Computed values

antiperovskite Co3InN; r2SCAN+SOC; magnetic moment per atom 0.65 μB per atom
scandium niobium vanadium silicide (Sc2NbVSi2) (P-4m2); PBEsol+SOC (remark: doubtful); magnetic moment per atom 0.09 μB per atom